Calculated properties

| formula | case | functional | remark | result |
|---|---|---|---|---|
| amorphous SiO₂ surface with an OH density of 4.1 nm⁻² | reaction O-H* + Si(OEt)4 → O-Si(OEt)3* + EtOH (first ligand exchange), 1.45 nm² supercell | transition-state theory on rev-vdW-DF2//r²SCAN+rVV10 | r2SCAN+rVV10 missed its lab check on barriers; one patch of a glass that a learned potential made | log10 of the rate constant of crossing the barrier in s⁻¹ (from the adsorbed state, 100 °C) -5.0; log10 of the rate constant of crossing the barrier in s⁻¹ (from the adsorbed state, 200 °C) -1.3; log10 of the rate constant of crossing the barrier in s⁻¹ (from the adsorbed state, 300 °C) 1.2; log10 of the rate constant of crossing the barrier in s⁻¹ (from the adsorbed state, 400 °C) 2.9 |
| clean Si(001)-(2×1) | reaction C2H2(g) → C2H2* (addition to dangling bonds; one C atom bonds to each site) at neighbouring atoms of two dimers in one row (bare Ge and bare Ge), 2.36 nm² supercell | transition-state theory on HSE06-D3(BJ)//r²SCAN+rVV10 | r2SCAN+rVV10 missed its lab check on barriers; a state with two lone dangling bonds may have a lower, spin-polarized form | log10 of the rate constant of crossing the barrier in s⁻¹ (from the adsorbed state, 800 °C) 10.4; log10 of the rate constant of crossing the barrier in s⁻¹ (from the adsorbed state, 1000 °C) 10.6 |
| Si(110) with a single hydrogen atom chemisorbed on each first-layer silicon atom | etch step (*Si)(*SiH)2Si(OH) + H2O(g) + NH3(g) → (*Si)(*SiH)Si(OH)2 + *SiH2 + NH3(g) (H2O breaking the Si-Si chain bond, with NH3 as the proton's relay), cell area 1.25 nm² | transition-state theory on HSE06-D3(BJ)//r²SCAN+rVV10 with a CCSD(T) cluster correction | r2SCAN+rVV10 missed its lab check on barriers | log10 of the rate constant of crossing the barrier in s⁻¹ (from the adsorbed state, 25 °C) -30.3; log10 of the rate constant of crossing the barrier in s⁻¹ (from the adsorbed state, 250 °C) -12.7; log10 of the rate constant of crossing the barrier in s⁻¹ (from the adsorbed state, 600 °C) -3.3 |